First-principles data

CoLiO2 in P-1, triclinic | HSE | theoretical E_gap: 1.75 eV
K2NaTlF6 in Fm-3m | r²SCAN | ρ: 4.24 g/cm^3 | E_hull (compound itself excluded from the hull): 21 meV/atom | crystal binding energy relative to isolated atoms: 3.66 eV/atom
F6MgV2 in P-31m, trigonal | r2SCAN+U | ρ: 3.84 g/cm^3
RbV2F6 in Imma | r2SCAN+U | highest magnetic moment on any atom: 2.02 μB | μ_0M: 0.41 T | Fermi-level spin polarization magnitude: 100 % | energy by which FM order is favored over the best competing order: 15 meV per magnetic atom
GeMnPd in Ima2, orthorhombic | r²SCAN | theoretical E_gap: 0.00 eV
AgSc2Zr in P4/mmm, tetragonal | r²SCAN | average volume per atom: 21.9 Å³ per atom
Nb2CuC in P63/mmc | r²SCAN | magnetization M: 0.00 μB/atom
BCr3P2Ta3 in P-62m, hexagonal | r²SCAN | G-modulus: 158.1 GPa | modulus of elasticity: 396 GPa
GeO6Sb2 in P312, trigonal | GGA-PBE | average volume per atom: 12.8 Å³ per atom
Chevrel-phase BaMo6S8 | GGA-PBE | magnetization M: 0.00 μB/atom
PtRb2Te2 in Immm, orthorhombic | HSE | theoretical E_gap: 1.70 eV
K2O6Pd3 in P-1, triclinic | r²SCAN | theoretical E_gap: 0.24 eV
AlF5Sr in P212121, orthorhombic | r²SCAN | E_form: -4.05 eV/atom
AuH3Ra in P4/mbm, tetragonal | r²SCAN | ρ: 9.20 g/cm^3 | E_hull (compound itself excluded from the hull): 48 meV/atom | crystal binding energy relative to isolated atoms: 2.72 eV/atom | Fermi-level density of states: 0.12 per eV per atom
F3Ni in R-3, rhombohedral, start: HSE06 | G0W0@HSE06 | E_g (G0W0/HSE06): 3.13 eV | G0W0/HSE06 lowest spin-allowed direct bandgap: 3.23 eV | exchange splitting of the conduction band minimum from G0W0 on top of HSE06: 0.07 eV | valence band edge spin splitting (HSE06+G0W0): 0.68 eV
LuAgSe2 in R-3m | r²SCAN | average volume per atom: 24.6 Å³ per atom
Br2H2O in P21, monoclinic | optB86b-vdW | E_form: -0.58 eV/atom
LiCuZnS2 in P3m1 | r2SCANh | magnetization M: 0.00 μB/atom
Ca2CoLiN2 in Pmmm, orthorhombic | r²SCAN | magnetization M: 0.00 μB/atom
CsLiZrF6 in P312 | r²SCAN | average volume per atom: 18.6 Å³ per atom
Nb3S6Sn in P6322, hexagonal | r²SCAN | ρ: 4.60 g/cm^3 | E_hull (compound itself excluded from the hull): -36 meV/atom | crystal binding energy relative to isolated atoms: 5.21 eV/atom | Fermi-level density of states: 0.29 per eV per atom [lab value: Nb3S6Sn (hexagonal, Sn-intercalated NbS2): density = 4.707 g/cm³ (calculated from X-ray cell)]
B2Co3V in P6/mmm, hexagonal | r²SCAN | magnetization M: 0.12 μB/atom
Br5Fr2In in P4/mmm, tetragonal | r2SCAN+rVV10 | magnetization M: 0.00 μB/atom
AgKPo in Pnma, orthorhombic | r2SCAN+rVV10 | magnetization M: 0.00 μB/atom